r2SCAN gives SiS2 (No. 137) (remark: doubtful: it includes the strain energy of another functional's geometry) an energy relative to the I-42d structure of 51.93 meV/atom.
PBEsol predicts that AgInS2 (R-3m) has an energy relative to the I-42d structure of 44.34 meV/atom.
r2SCAN predicts that AlAgS2 (No. 156) (remark: doubtful: it includes the strain energy of another functional's geometry) has an energy relative to the I-42d structure of 74.12 meV/atom.
r2SCAN predicts that quartz (SiO2) (No. 154) has an energy relative to the I-42d structure of -5.80 meV/atom.
AM05 gives CuPt-ordered In2SbAs (R3m) (remark: doubtful: it includes the strain energy of another functional's geometry) an energy relative to the I-42d structure of 14.97 meV/atom.
PBE+D3(BJ) gives LiAgF2 (Pmn21) (remark: doubtful: it includes the strain energy of another functional's geometry) an energy relative to the I-42d structure of -8.33 meV/atom.
PET-OMAD-S (machine-learned potential) gives ZnGeAs2 (No. 115) an energy relative to the I-42d structure of 17.71 meV/atom.
r2SCAN gives GeSe2 (P-3m1) (remark: doubtful: it includes the strain energy of another functional's geometry) an energy relative to the I-42d structure of 173.6 meV/atom.
PET-OMAD-S (machine-learned potential) predicts that GaAgS2 (No. 160) has an energy relative to the I-42d structure of 143.4 meV/atom.
r2SCAN predicts that GeS2 (No. 194) (remark: doubtful: it includes the strain energy of another functional's geometry) has an energy relative to the I-42d structure of 551.6 meV/atom.
PBE+D3(BJ) predicts that SnS2 (No. 227) has an energy relative to the I-42d structure of -109.0 meV/atom.
PBE predicts that CuPt-ordered GaCuS2 has an energy relative to the I-42d structure of 175.0 meV/atom.
MS2 gives InCuS2 (No. 156) (remark: doubtful: it includes the strain energy of another functional's geometry) an energy relative to the I-42d structure of 76.88 meV/atom.
r2SCAN predicts that GaCuSe2 (No. 141) (remark: doubtful: it includes the strain energy of another functional's geometry) has an energy relative to the I-42d structure of 259.7 meV/atom.
PBE+D3 gives CuAu-ordered CuInTe2 (P-4m2) an energy relative to the I-42d structure of 6.05 meV/atom.